First-principles data

compound  symmetry  theory  remark  net moment [μB per atom]
AlC₃V₂W₂  P6₃/mmc, No. 194  r2SCAN meta-GGA  the magnetic order is undecided  0.00
Fe₁₂KSb₆  P3̄1m, No. 162  r2SCAN meta-GGA  -  1.62
KO₁₂Ti₆  C2/m, No. 12  r2SCAN meta-GGA  the magnetic order is undecided  0.05
Cs12O3Te2  R-3m  r²SCAN+rVV10  -  0.00
Pt₂S₃Tl  P3̄m1, No. 164  r²SCAN+rVV10  -  0.00
N₅YZr₂  P4/mmm, No. 123  r2SCAN meta-GGA  -  0.00
Ge₃Si₅Zr₄  I4̄m2, No. 119  r2SCAN meta-GGA  -  0.00
Ca₂IrO₄  P6̄2m, No. 189  r2SCAN meta-GGA  the magnetic order is undecided  0.05
B₄Tl₂Zr₃  P3̄m1, No. 164  r2SCAN meta-GGA  -  0.08
Mg11Zn4VS16  I4/mmm  r2SCAN meta-GGA  the magnetic order is undecided  0.09
Er3O3SeCl  R-3m  r²SCAN+rVV10  4f moments left out  0.00
CuTe₄ThY  P2/m, No. 10  r²SCAN+D4  -  0.00
PdSmSn  P6̄2m, No. 189  r2SCAN meta-GGA  4f moments left out  0.00
Mg₄N₆SnTa  C2, No. 5  r2SCAN meta-GGA  -  0.00
As₁₀GdPSb₁₂Te₃₆  Cm, No. 8  r²SCAN+rVV10  the magnetic order is undecided  0.12
Ag₃Ca₅  I4/mcm, No. 140  r²SCAN+rVV10  -  0.00